Calculated properties

## SrMg11Au (space group C2/m)
DFT-r2SCAN results
average net Bader charge per Sr atom: 1.26 e
average net Bader charge per Au atom: -5.16 e